DFT results

crystal	space group	system	theory	result
NiIrCu₆	P4/mmm, #123	under biaxial strain of +2% in the (001) plane, other dimensions fixed	LDA	density of states within about 0.2 eV of the Fermi level 0.737 states/eV per atom
ScAlPAs	Cm, #8	-	SCAN+rVV10	computed smallest direct gap 0.401 eV